| Crystal | Symmetry | Method | Cell volume per atom [Å^3/atom] |
|---|---|---|---|
| OsNBr | #187 | rVV10 | 15.4 |